DFT results

Formula  Case  Functional  Remark  Result
single Al vacancy at the mixed Al/Rh-terminated RhAl(110) surface (CsCl type)  ideal cut  r2SCAN  not checked against measurements; a lower path may exist  Vineyard attempt frequency (across [001]) 12 THz; magnitude of the saddle's imaginary frequency (across [001]) 1.1 THz
the Lu vacancy on Lu-terminated C15 Al2Lu(100)  ideal cut, lowest-energy termination  r2SCAN  not checked against measurements; a lower path may exist; uses lower magnetic states in which it wasn't relaxed; this ideal face wouldn't be stable in equilibrium  Vineyard attempt frequency (along the slower of two perpendicular surface axes) 12 THz; magnitude of the saddle's imaginary frequency (along the slower of two perpendicular surface axes) 0.9 THz